{"formula": "4H-NbSe₂", "case": "free-standing 2D crystal, layer count 4", "xc": "r²SCAN+D3(BJ)", "mean NN distance [Å]": 2.597, "thickness excluding van der Waals radii [Å]": 22.43, "mean spacing of neighbouring layers [Å]": 6.366}
{"formula": "TaSi₂", "sg": "#151", "case": "Zr replacing Ta, 1-in-9 replacement", "xc": "DFT (PBE)", "DOS near EF (about ±0.4 eV) [states/eV per atom]": 0.286}
{"formula": "Mn₂CuSn (100) surface", "sg": "#40", "case": "d_slab = 6.4 Å", "xc": "DFT-LDA", "net magnetization [μ_B/atom]": 1.63}
{"formula": "MoO3-II", "sg": "P21/m", "case": "P substituting for O (site 2 of 3), 1 in 24", "xc": "r²SCAN+rVV10", "lattice parameter a [Å]": 3.737, "b [Å]": 3.691, "unit cell dimension c [Å]": 7.889, "average nearest-neighbor distance at the 2-coordinate dopant site [Å]": 1.624, "relative change in mean atomic volume [%]": 7.732}
{"formula": "rock-salt MgS", "sg": "#225", "xc": "r2SCAN meta-GGA", "remark": "doubtful: it includes the strain energy of another functional's geometry", "E_form [eV/atom]": -1.68, "expt.": "formation enthalpy -346 kJ/mol (298.15 K)"}
{"formula": "PtS2", "sg": "P-3m1", "case": "sheet, 1 layer", "xc": "PBE+D3(BJ)", "CBM depth below vacuum [eV]": 4.52}
{"formula": "Al₄Ta₃NbTe₁₆", "case": "free-standing 2D crystal", "xc": "DFT (PBE)", "work function [eV]": 4.69}
{"formula": "KLaTi2O6", "sg": "I-42m", "case": "(100) surface, 10.9 Å film", "xc": "DFT (PBEsol)", "γ_surf [J/m^2]": 0.94}
{"formula": "rock-salt ScN", "sg": "Fm-3m", "case": "(110) surface, 11.1 Å film", "xc": "RPBE", "DOS near EF (about ±0.2 eV) [states/eV per atom]": 0.055}
{"formula": "SiO₂", "case": "slab cut parallel to the (101̄0) plane, approximately 7 Å thick", "xc": "DFT (PBE)", "CBM depth below vacuum [eV]": 5.19}
{"formula": "wurtzite MgSe", "sg": "P63mc", "case": "(11-20) surface, 8.4 Å film", "xc": "PBE+D3(BJ)", "valence band maximum below the vacuum level [eV]": 6.26}
{"formula": "BiSb₃Te₄Se₂", "case": "free-standing 2D crystal", "xc": "DFT (PBE)", "lattice parameter a [Å]": 4.257, "b [Å]": 7.382, "thickness excluding van der Waals radii [Å]": 7.353}
{"formula": "Hf₂SnGeO₈", "sg": "#71", "xc": "revPBE", "remark": "doubtful: it includes the strain energy of another functional's geometry", "alloy formation enthalpy from the Cmmm parent compounds HfGeO₄ and HfSnO₄ [meV atom⁻¹]": 4.634}
{"formula": "Sc₂TiSiO₇", "sg": "#8", "xc": "DFT (PBEsol)", "computed bandgap energy [eV]": 4.09}
{"formula": "TaNO (100) surface", "sg": "#12", "case": "d_slab = 12.4 Å", "xc": "HSE06@PBE", "valence band maximum below the vacuum level [eV]": 7.69}
{"formula": "Mg₅Ge", "sg": "#155", "case": "neutral Mg vacancy (next to 3 Ge and 9 Mg), 24-atom simulation cell, Mg-rich chemical potentials", "xc": "PBE+D2", "remark": "doubtful: it includes the strain energy of another functional's geometry", "E_f [eV]": 0.78}